Simulation summary

* C₅H₆Cl₂GaN (space group P-1): r2SCAN+rVV10 E(VB) − E(VB−1) 0.00 eV
* SrBiSe₂F (space group P4/nmm): r2SCAN+rVV10 E(VB) − E(VB−1) 0.00 eV
* KHf₂(PO₄)₃ (space group R-3c): r²SCAN E(VB) − E(VB−1) 0.01 eV
* Cs₂HoTmSe₄ (space group P2/m): r2SCAN+rVV10 E(VB) − E(VB−1) 0.00 eV
* ZnIn₂Se₄ (space group P-42m): r2SCAN+rVV10 E(VB) − E(VB−1) 0.00 eV
* Ra₂LuTaO₆ (space group Fm-3m): r²SCAN E(VB) − E(VB−1) 0.00 eV
* RbGa(HPO₃)₂ (space group P6₃mc): r²SCAN E(VB) − E(VB−1) 0.00 eV
* SrAl₂O₄ (space group P6₁22): r²SCAN E(VB) − E(VB−1) 0.00 eV
* Ba₂CdF₆ (space group Immm): r²SCAN E(VB) − E(VB−1) 0.02 eV
* C₁₁H₉F₃N₄O₂ (space group P-1): r2SCAN+rVV10 E(VB) − E(VB−1) 0.02 eV
* C6H16CdN2O11 (space group C2/c): r2SCAN+rVV10 E(VB) − E(VB−1) 0.00 eV
* LiAsSeS (space group Pm): r²SCAN E(VB) − E(VB−1) 1.00 eV